* amorphous SiO2 with 4.1 OH per nm², reaction O-H* + Hf(OiPr)4 → O-Hf(OiPr)3* + iPrOH (Hf(OiPr)4 = tetraisopropoxohafnium) at a full inhibitor layer of acetic acid (bound by AcOH + OH* → C2H3O2* + H2O; 3.4 per nm²), less one molecule per cell,, 1.45 nm² cell: HSE06-D3(BJ)//r²SCAN+rVV10 (remark: not checked against measurements; an unconfirmed saddle; one patch of a glass that a learned potential made; the slab has a lower form) energy of the transition state with respect to the separated reactants -1.01 eV, energy barrier with respect to the adsorbed state 0.58 eV, ΔE_TS = E_TS(with inhibitor) − E_TS(without inhibitor), best site on each surface 0.34 eV
* OH-terminated amorphous Al2O3 (7.2 OH nm⁻²), reaction [C2H5O]* + Ru(tmm)(CO)3 → [C2H5O]Ru(tmm)(CO)2* + CO (Ru(tmm)(CO)3 = tricarbonyl(trimethylenemethane)ruthenium) at a full inhibitor layer of ethanol (bound by EtOH + OH* → C2H5O* + H2O; 5.4 per nm²), lateral cell area: 1.11 nm²: r²SCAN+rVV10 (remark: not checked against measurements; one patch of a glass that a learned potential made; the slab has a lower form) energy of the transition state with respect to the separated reactants 1.58 eV, energy barrier with respect to the adsorbed state 2.15 eV, reaction energy from the separated reactants to the adsorbed products 1.44 eV, reaction energy from the separated reactants to the separated products 1.46 eV
* bare Ru(0001) surface, reaction [CH2O3S]H* + RuO4 → [CH2O3S]ORuO2(OH)* at a full inhibitor layer of methanesulfonic acid (bound by MeSO3H → CH3SO3* + ½ H2; 5.7 per nm²), lateral cell area: 1.57 nm²: r²SCAN+rVV10 (remark: not checked against measurements) energy of the transition state with respect to the separated reactants -0.32 eV, reaction energy from the separated reactants to the adsorbed products -1.99 eV
* amorphous Si3N4 with 4.3 NH2 and 4.3 NH per nm², reaction [C11H19O2]* + HfCp(NMe2)3 → NMe2* + [C11H19O2]Hf(C5H5)(NMe2)2 (HfCp(NMe2)3 = (cyclopentadienyl)tris(dimethylamido)hafnium) at a full inhibitor layer of 2,2,6,6-tetramethyl-3,5-heptanedione (enol) (bound by Hthd + NH2* → C11H19O2* + NH3; 1.7 per nm²), less one molecule per cell,, 1.16 nm² cell: r²SCAN+rVV10 (remark: not checked against measurements; from a constrained structure, not a true saddle; its edge-sharing tetrahedra may be unusually reactive; one patch of a glass that a learned potential made; the reference layer relaxed to a lower form; the slab has a lower form) energy of the transition state with respect to the separated reactants 4.45 eV, energy barrier with respect to the adsorbed state 5.38 eV